Simulation summary

At the DFT-LDA level, a substitutional Si impurity at the Ga site in GaBP2 (P3m1, no. 156) (1 of 9 replaced) (remark: doubtful) shows a net spin moment of the cell of 0.000 μB and a largest spin moment on one atom of 0.000 μB.
According to DFT (PBE), Ba2SO (P4/mmm) (remark: doubtful: it includes the strain energy of another functional's geometry) has an energy of mixing from BaO and BaS in the Fm-3m structure of 199.0 meV/atom.